{"compound": "AuGa2La3", "space_group": "P4/mmm", "system": "(110)-oriented surface, 7.9 Å film", "method": "rMS-RPBEl", "calculated energy band gap [eV]": 0.0}
{"compound": "Na2O3Ti", "system": "(001)-oriented film, about 8 Å thick, with K for the outermost Na", "method": "hybrid DFT (HSE06)", "calculated energy band gap [eV]": 4.4}
{"compound": "Ca2AsH", "space_group": "P4/nmm", "method": "GW (G0W0 from r2SCAN)", "calculated energy band gap [eV]": 1.9}
{"compound": "I6Pb5S2", "space_group": "C2/m", "system": "2D sheet, 3 layers", "expt.": "bulk I6Pb5S2 (C2/m): optical gap 2.0 eV (single crystal, 298 K, approximate value, reflectance)", "method": "r2SCAN+rVV10", "calculated energy band gap [eV]": 2.2}
{"compound": "Al4AsInSb4", "space_group": "R3m", "system": "(11-20)-oriented surface, 6.5 Å film", "method": "DFT-PBEsol", "remark": "doubtful: the gap is so narrow that the bands may be crossed or inverted", "calculated energy band gap [eV]": 0.1}
{"compound": "Ca2Si2SrZn2", "space_group": "R-3m", "system": "(11-20)-oriented surface, 6.3 Å film", "method": "r2SCAN+SOC", "calculated energy band gap [eV]": 0.0}
{"compound": "BaGa2MgPt2", "space_group": "C2/m", "method": "DFT-PBEsol", "calculated energy band gap [eV]": 0.0}
{"compound": "SrWO4 (strontium tungstate)", "space_group": "Cmc2_1", "method": "HISS", "calculated energy band gap [eV]": 4.3}
{"compound": "Fe5GaV4", "space_group": "P4/mmm", "system": "(101)-oriented surface, 8.4 Å film", "method": "DFT (r2SCAN)", "remark": "doubtful", "calculated energy band gap [eV]": 0.0}
{"compound": "brookite TiO2", "space_group": "Pbca", "system": "(010) surface, 4.6 Å film", "expt.": "bulk TiO2 (brookite, Pbca): band gap 3.2 eV", "method": "hybrid DFT (HSE06)", "calculated energy band gap [eV]": 5.0}
{"compound": "In4MnRh5", "space_group": "P4/mmm", "system": "(110)-oriented surface, 4.5 Å film", "method": "PBEsol+DMFT", "calculated energy band gap [eV]": 0.0}
{"compound": "CsGeTaS5", "space_group": "P-1", "system": "(100) surface, 13.2 Å film", "expt.": "bulk CsGeTaS5 (triclinic): band gap 1.99 eV", "method": "DFT-PBEsol", "calculated energy band gap [eV]": 1.2}
{"compound": "NiRh4Zn", "system": "(100)-oriented film, about 13 Å thick (on the ordered crystal's own axes), with Pt for the outermost Ni", "method": "hybrid DFT (HSE06)", "calculated energy band gap [eV]": 0.0}
{"compound": "MoSc2Si2", "space_group": "P4/mbm", "system": "(100)-oriented surface, 13.3 Å film", "method": "r2SCAN+SOC", "calculated energy band gap [eV]": 0.0}
{"compound": "Sr3Al2O6 (tristrontium aluminate)", "space_group": "I4/mmm", "system": "(101)-oriented surface, 7.4 Å film", "expt.": "bulk Sr3Al2O6 (Pa-3): band gap 6.3 eV", "method": "hybrid DFT (HSE06)", "calculated energy band gap [eV]": 3.8}
{"compound": "GePdPt", "space_group": "I-4m2", "system": "(100)-oriented surface, 9.9 Å film", "method": "hybrid DFT (HSE06)", "calculated energy band gap [eV]": 0.0}